orthorhombic Rb$_{2}$TaNbO$_{6}$ [Pmm2] by LDA (remark: doubtful) => hole mass (harmonic mean over directions) 1.596 m_e